Computed values

Crystal, Space group, Functional, Theoretical band gap with spin-orbit coupling [eV]
Sc4Ta2Sn3C3, "C2/c, no. 15", r2SCAN, 0.00